Ru(0001) with 1 ML of H in fcc hollow sites, reaction MoCl5 → MoCl4* + Cl*, 1.01 nm² cell | r2SCAN+rVV10 (remark: this method missed its lab check on barriers; crowded by its periodic images; the adsorbed molecule is an ion) | activation barrier (from the adsorbed state): 0.41 eV
clean W(110) vs. a-Si3N4 bearing 4.3 NH2/nm² and 4.3 NH/nm², initial uptake of MoCl5 after the inhibitor butanoic acid (100 Pa; a layer with a one-molecule gap in each cell wherever it stays), precursor at 10 Pa | transition-state theory on rev-vdW-DF2//r2SCAN+rVV10 (no better than guessing on published processes) (remark: this method missed its lab check on sticking probabilities; first steps on ideal surfaces, not a film's selectivity; one patch of a glass that a learned potential made; the slab has a lower form; this approach missed its lab check on selectivity; uptake on Si3N4 is rough; uptake on W(110) is rough) | log10 of the uptake rate on W(110) over that on Si3N4 (250 °C): 11.2
single-silanol-terminated (101) surface of α-cristobalite SiO2 with a hydroxyl density of 4.9 nm⁻², etch step (*O)SnF3 + HF(g) + H2O(g) → *OH + H2O(g) + SnF4(g) (HF breaking the last Sn-O back bond, with H2O as the proton's relay; once the site has reacted with 2 HF; Sn in place of the reacting Si atom; the site also has a dative bond to *OH), 1.63 nm² cell | HSE06-D3(BJ)//r2SCAN+rVV10 with a ωB97M-V cluster correction (remark: r2SCAN+rVV10 missed its lab check on barriers; a barrierless path may exist; a higher saddle may lie on the way; the saddle covers only a later part of the step) | transition-state energy (relative to the separated reactants): -0.45 eV
o-HfO2 (Pca2₁, polar), (011) film at +3% biaxial strain, single domain, axis 1 the long one and 3 along the polarization as counted from fluorite | DFT-PBEsol (remark: not checked against measurements) | elastic constant C44: 84 GPa | elastic constant C55: 54 GPa | elastic constant C66: 108 GPa
Sc-doped wurtzite AlN with Sc on 8.33% of cation sites, (0001) film at +3% biaxial strain, one quasi-random Al44Sc4N48 cell | DFT-r2SCAN (remark: the same calculation in r2SCAN+rVV10 missed its lab check) | optical permittivity perpendicular to c: 4.46 | optical permittivity along c: 4.64
cubic diamond (carbon), germanium-oxygen pair (Ge_C–O_C), in its lowest form at each charge | DFT-HSE06 | transition level above the valence band top at a hydrostatic volume change of -1.5% (+1/0): 2.027 eV | transition level above the valence band top at a hydrostatic volume change of +1.5% (+1/0): 2.071 eV | transition level above the valence band top at -2% biaxial strain in the (001) plane in the most favourable orientation (+1/0): 1.477 eV | transition level above the valence band top at +2% biaxial strain in the (001) plane in the most favourable orientation (+1/0): 1.679 eV | transition level above the valence band top at -1% strain under uniaxial stress along [110] in the most favourable orientation (+1/0): 1.814 eV | transition level above the valence band top at +1% strain under uniaxial stress along [110] in the most favourable orientation (+1/0): 1.950 eV
a Si dangling bond (backed by two N and one O) near the interface of Si4O5N2 on Si(001), 4.1 Å into the amorphous Si4O5N2 from interface 1, total charge 0, reaction: Si-Cl + H2O → Si-OH + HCl | DFT-r2SCAN (remark: one path at one site in one model; an end point may not be fully relaxed; not checked against measurements) | energy of the transition state relative to the neutral passivated site alone and H2O in the gas: 0.48 eV | energy of the final state relative to the neutral passivated site alone and H2O in the gas: -0.31 eV
clean α-Al2O3(0001) slab, N atom (in C9H24HfN3; bonded to 2 C and Hf, and to Al of the surface; one of 2 alike) of the adsorbed product of the step Hf(NEtMe)4 → Hf(NEtMe)3* + NEtMe*, coverage 0.73 per nm² | HSE06 ΔSCF on r2SCAN+rVV10 geometries (remark: not checked against measurements; the product may have lower forms) | core-level N 1s binding-energy shift (relative to N bonded to 2 C and Hf in gaseous Hf(NEtMe)4): 0.81 eV
InGaZnO4 (amorphous, quench rate = 3 K/ps), O atom (bonded to 2 In and 2 Ga; 3.08 Å from the defect) at an O vacancy (charge 0; the missing O was bonded to 3 In; nearest metals In at 1.9 Å, In at 2.0 Å, In at 2.1 Å, Zn at 2.9 Å and Ga at 3.4 Å) | LAK on r2SCAN geometries (remark: such values missed their lab check; a learned potential made the glass) | quadrupole coupling C_Q of ¹⁷O: -3.68 MHz
beta-silicon nitride (space group P63/m), lithium replacing silicon, with the pure elements as reservoirs | rev-vdW-DF2 with HSE06 band edges (remark: an unsure finite-size correction; not checked against measurements) | formation energy with Fermi level in mid gap: 3.50 eV | most stable charge with Fermi level in mid gap: -3 e
ZrO2 (polar orthorhombic Pca2₁) doped with Y on 6.25% of the cation sublattice and charge-balanced by vacancies on 1.56% of O sites, (111) film at +2% biaxial strain, one quasi-random Zr30Y2O63 cell, lowest unconstrained path found for polarization reversal in 32 formula units | r2SCAN+rVV10 (remark: not checked against measurements) | switching barrier: 11.6 meV per formula unit
aqueous reaction [BF4]⁻ + H2O → HF + [BF3(OH)]⁻, undissociated molecules at 1 mol/L in pure water, no explicit solvent | LC-ωPBE-D3(BJ)/SMD//B3LYP-D4 (remark: ωB97M-V favors borates' fluorination far too much, to judge by measurements; the continuum hydrates HF too weakly) | Gibbs energy of reaction at 25 °C: 48.9 kJ/mol
one chlorine atom incorporated on the silicon sublattice of ScSi at 0.4 Å below the scandium-terminated (010) face, axes c < a < b, Cl relaxes off the site | BEEF-vdW on rescaled rev-vdW-DF2 geometries (remark: the same calculation in rev-vdW-DF2 missed its lab check on pure metals) | substitution energy (Cl taken from gaseous HCl minus ½ H2, Si returned to solid Si): -1.10 eV
Gd-doped wurtzite GaN with Gd on 4.17% of cation sites, stress-free, one quasi-random Ga46Gd2N48 cell | DFT-HSE06 (remark: not checked against measurements) | electromechanical coupling kt²: 2.1 %
gas-phase DEA reaction MoO2HCl + e⁻ → MoO2H⁻ + Cl | B2GP-PLYP-D3(BJ)//ωB97X-D3(BJ) (remark: not checked against measurements) | thermochemical threshold energy at 0 K: 2.57 eV
bare Si(100) p(2×2) surface with tilted dimers, O atom (bonded to C) of intact adsorbed COS, coverage 0.85 per nm² | PBEsol ΔSCF on r2SCAN+rVV10 geometries (remark: not checked against measurements; partly dissociated, with a bond stretched by over 18%; less sure, as electrons probably drifted into a level that the hole pulls down) | core-level O 1s binding-energy shift (relative to O bonded to C in gaseous COS): -4.14 eV
hafnon (hafnium silicate), hydrogen interstitial, charge -1, C2h symmetry | DFT-r2SCAN | mean distance from H to 2 Si neighbours (for the defect's H): 1.603 Å | net spin moment: 0 μB
vacant O site in amorphous In–Ga–Zn oxide (In:Ga:Zn = 2:1:2), 161-atom sample no. 4 | HSE06 (relaxed in HSE06) (remark: a learned potential made the glass; not checked against measurements; the RPA puts such levels lower in energy; corrected for the glass's own relaxation) | transition level below conduction band (+2/0, between each charge's most stable site): -0.21 eV
thermal ALD of RuSi on Ru/Si-terminated CsCl-type RuSi(110) from Ru3(CO)12, then SiH2Cl2, doses: 10 Pa for 2 s then 100 Pa for 10 s, with 5 s purges | a mean-field microkinetic model on RPBE//rev-vdW-DF2 (worse than guessing on published processes) (remark: this model missed its lab check; growth from the precursor alone may be false; the model has no sink for the precursor's carbon, so any that stays limits growth; some by-products' volatility is assumed; unlimited, CVD-like growth from an endless supply of gas, off the film's composition) | net Ru growth per cycle (100 °C): 12 atoms/nm² | net Si growth per cycle (100 °C): 0.17 atoms/nm² | net Ru growth per cycle (200 °C): 5500 atoms/nm² | net Si growth per cycle (200 °C): 82 atoms/nm² | net Ru growth per cycle (300 °C): 150000 atoms/nm² | net Si growth per cycle (300 °C): 1700 atoms/nm²
gaseous W(OMe)3, name: trimethoxotungsten | B2GP-PLYP-D3(BJ)//ωB97X-D3(BJ) (remark: not checked against measurements; spin-contaminated) | adiabatic electron affinity: 0.18 eV | anion vertical detachment energy: 0.59 eV
gas-phase DEA reaction FeOCl + e⁻ → FeO⁻ + Cl | PBE0-D3(BJ)//ωB97X-D3(BJ) (remark: not checked against measurements; a ground state's spin is unsure) | thermochemical threshold energy at 0 K: 2.61 eV
Lu-doped wurtzite AlN with Lu on 16.7% of cation sites, (0001) film at -1% biaxial strain, one quasi-random Al40Lu8N48 cell | DFT-r2SCAN (remark: not checked against measurements) | lattice constant a: 3.179 Å | lattice constant c: 5.097 Å
amorphous In-Ga-Zn-O (In:Ga:Zn = 1:3:6), O atom (bonded to 1 Ga and 2 Zn; to 1 Ga and 3 Zn without the defect; 2.74 Å from the defect) at an O vacancy (charge +2; the missing O was bonded to 1 Ga and 3 Zn; nearest metals Zn at 2.0 Å, Zn at 2.5 Å, Zn at 2.7 Å, Ga at 2.8 Å and Ga at 3.1 Å) | LAK on r2SCAN geometries (remark: such values missed their lab check; a learned potential made the glass; includes a lasting rearrangement of the glass) | quadrupole coupling C_Q of ¹⁷O: 3.85 MHz
the gas-phase reaction PI3 → PI2 + I | a collision-limit estimate on ωB97M-V//PBE0-D3(BJ) (remark: not checked against measurements) | log10 of an upper bound on the high-pressure rate constant in s⁻¹ (200 °C): -2.0 | log10 of an upper bound on the high-pressure rate constant in s⁻¹ (300 °C): 1.3 | log10 of an upper bound on the high-pressure rate constant in s⁻¹ (400 °C): 3.6